Compound; Space group; Case; Theory; Remark; Axial stress under uniaxial loading (tensile positive) [GPa]
Cu2In2Se3S; C2; -0.8% uniaxial strain along [010]; DFT-PBE; doubtful; -0.280
CuIn3As2Se2; P-4m2; +3% uniaxial strain along [110], other dimensions held; DFT-PBEsol; doubtful; 2.258